W5Ag (Cmmm); HSE06; electronic DOS in a window of about ±0.2 eV centered on the Fermi energy 0.561 states/eV per atom